Computed values

HSE06 gives the (110) surface of CuIn2Sn2 in C2/c (11.2 Å film) (remark: doubtful) a N(E) within ~0.2 eV of EF of 0.327 states/eV per atom.
HSE06 gives a (001) film of LiYbO2 (about 7 Å thick, with Y for the outermost Yb) (remark: doubtful; 4f levels left out) a calculated lowest direct band-gap energy E_dir of 4.481 eV.